| Compound | Case | Functional | Remark | Result |
|---|---|---|---|---|
| bare silicon (001) wafer surface, 2×1 reconstructed | reaction GeH3C4H9(g) → GeH2C4H9* + H* (dissociative adsorption) at facing atoms of two dimer rows (bare Si and bare Si), surface cell area 2.36 nm² | r2SCAN+rVV10 | - | zero-point energy correction to the adsorption energy before reaction 0.00 eV; difference in zero-point energy between the product and the separated reactants (product minus reactants) 0.03 eV |
| La- and H-doped o-HfO$_2$ (Pca2₁), La on 3.12% of cation sites and H on 1.56% of anion sites | fully relaxed, one Hf$_{31}$LaO$_{63}$H special quasirandom structure (SQS), single-domain, x_1 along the long axis and x_3 along P, with P referenced to fluorite | HSE | not checked against measurements | piezoelectric constant e$_{33}$ -1.32 C/m²; piezoelectric constant e$_{31}$ -1.89 C/m²; piezoelectric constant e$_{32}$ -1.40 C/m²; piezoelectric constant e$_{15}$ -0.33 C/m²; piezoelectric constant e$_{24}$ 0.50 C/m² |